First-principles data

LiZrCu4 [F-43m] | rSCAN | computed Eg: 0.0 eV
YIrGa [No. 62] | GGA-PBEsol | electronic DOS in a window of about ±0.4 eV centered on the Fermi energy: 0.580 states/eV per atom